DFT results

compound	symmetry	system	method	remark	result
LiKMoO4	#82	-	BEEF-vdW	without LO-TO splitting	highest phonon wavenumber at q = 0 (without LO–TO splitting) 875 cm^-1
Sc4Ru3In	#123	-	PET-OMat-S (machine-learned potential)	-	ΔEf -0.52 eV per atom
Ta3In	#123	under biaxial strain of +2.4% in the (100) plane, other dimensions fixed	HSE06	-	average DOS within approximately ±0.2 eV of the Fermi level 0.454 states/eV per atom; average Fermi velocity 4.215 10⁵ m/s; energy difference ΔE with respect to the unstrained lattice 23.31 meV/atom; mean biaxial stress (tension positive) 7.807 GPa
Zn2SiGeSe6	#146	under uniaxial strain of +1.5% in the [0001] direction, other dimensions fixed	rVV10	without LO-TO splitting	highest phonon wavenumber at q = 0 (without LO–TO splitting) 318 cm^-1